Simulation summary

When an O atom (in C6H19BHfN3O2; bonded to H and B; accepting an H bond from O) of the adsorbed product of the step B-O-H* + Hf(NMe2)4 → B-O-Hf(NMe2)3* + HNMe2 (earlier: BCl3 binds at O-H and loses Cl as HCl, then H2O replaces the grafted group's Cl with OH, releasing HCl (twice)) on α-cristobalite SiO2(101) with 4.9 single silanols per nm² (coverage 0.61 per nm²) is calculated with HSE06 ΔSCF on r2SCAN+rVV10 geometries (remark: its lab check passed, but had no case like this; the product may have lower forms), the O 1s binding energy (referenced to the vacuum level of the adsorbate-free surface, calibrated to one measured line) is 538.84 eV and the ΔE_B(O 1s) relative to the substrate line is 0.88 eV.